Calculated properties

InGaZnO$_{4}$ (amorphous, quench rate = 3 K/ps), O atom (bonded to 2 In, 1 Ga and 1 Zn; 2.55 Å from the defect) at an O vacancy holding two H (charge 0; as two H on metals; the missing O was bonded to 3 In and 1 Zn; nearest metals Zn at 1.9 Å, In at 2.2 Å, In at 2.2 Å, In at 2.3 Å and Ga at 3.1 Å) by r2SCAN (remark: not checked against measurements; a learned potential made the glass; with the core hole its sign may differ) -> initial-state contribution to the O 1s binding energy shift from the average over O atoms in the defect-free film -0.38 eV, initial-state contribution to the O 1s binding energy shift, referenced to the same atom with no defect present -0.04 eV